First-principles data

Task: estimate the mBEEF result for CaSrGaSi [Amm2] (remark: doubtful: it includes the strain energy of another functional's geometry).
Answer: ΔH_f -0.5 eV atom⁻¹

Q: What does HSE06+D3 give for ScBrI2 [C2/m, #12] (at 1.5 GPa)?
A: The largest Sc–ligand distance in the first coordination shell is 2.856 Å and the volumetric change is -9.022 %.

Q: What does PBEsol give for LaYCo2Ge2Si4 [Amm2, #38]?
A: The elastic-constant Debye temperature T_D is 442.2 K.

Q: What does HSE12s give for Nb2PdSi2 [Immm, #71] (-0.75% [100] uniaxial strain)?
A: The density of states within about 0.2 eV of the Fermi energy is 0.234 states/eV per atom, the E_strain is 0.719 meV/atom and the σ (uniaxial, tension positive) is -1.932 GPa.

Task: estimate the r2SCAN result for Ag2HPS4 [P1].
Answer: directionally averaged hole effective mass (harmonic mean) 1.250 mₑ, shear modulus (VRH average) 10.47 GPa, VRH Young's modulus 27.90 GPa, VRH Poisson's ratio 0.333 and polycrystalline longitudinal sound velocity 3.264 km s⁻¹

Task: estimate the r2SCAN result for Sn6Si3Ge [R3m] (+1% uniaxial strain along [11-20], other dimensions held) (remark: without LO-TO splitting).
Answer: highest Γ-point phonon frequency 359 cm-1

Q: What does PET-OMat-S (machine-learned potential) give for CoIn4 [Pm-3m, #221]?
A: The cell volume per atom is 25 Å³ per atom.

Q: What does PET-OMat-S (machine-learned potential) give for Ta2NbCN2 [Pm]?
A: The ΔH_f is -0.9 eV atom⁻¹.

Q: What does MACE-MPA-0 (machine-learned potential) give for Mn2WCo3Pt3Ni3 [P-1]?
A: The shear modulus (VRH average) is 109.4 GPa, the VRH Young's modulus is 280.1 GPa, the highest Γ-point phonon frequency of the simulation cell is 258.1 cm-1, the excess enthalpy over a mechanical mixture of Pmmm MnCoPtNi and Pmmm WCoPtNi is -28.71 meV/atom, the VRH Poisson's ratio is 0.280 and the polycrystalline longitudinal sound velocity is 5.225 km s⁻¹.

Q: What does r2SCAN+D3(BJ)-ATM give for alpha-cristobalite germanium(IV) oxide (+3% biaxial (110) strain at constant perpendicular cell length)?
A: The E_strain is 4.101 meV/atom and the mean in-plane stress σ_∥ (positive = tensile) is 1.453 GPa.

Task: estimate the TM result for FePdCu2 [P4mm, #99].
Answer: density of states within about 0.2 eV of the Fermi energy 0.576 states/eV per atom, Fermi velocity averaged over the Fermi surface 4.499 10⁵ m/s, spin polarisation near the Fermi level -44.83 % and largest atomic spin magnetic moment 2.897 Bohr magnetons

Task: estimate the r2SCAN result for CaP (calcium monophosphide) [C2/m, #12].
Answer: density of states within about 0.2 eV of the Fermi energy 0.085 states/eV per atom

Q: What does rev-vdW-DF2 give for PbAtI [Cm]?
A: The calculated E_gap is 1.8 eV.

Q: What does r2SCAN give for Sc3Rh2In3 [P-62m]?
A: The ab-plane electron-phonon resistivity at 300 K is 33.27 μΩ-cm, the phonon-limited resistivity along the c axis at 300 K is 18.36 μΩ-cm, the total EPC strength λ is 0.451 and the electronic mean free path at T = 300 K is 5.352 nm.

Task: estimate the HSE06 result for MgTiCu4 [F-43m, #216].
Answer: wavenumber of the lowest-lying optical phonon at the Brillouin zone centre (negative if imaginary) 85.93 cm-1

Task: estimate the r2SCAN result for hexagonal niobium diboride.
Answer: density of states within about 0.4 eV of the Fermi energy 0.336 states/eV per atom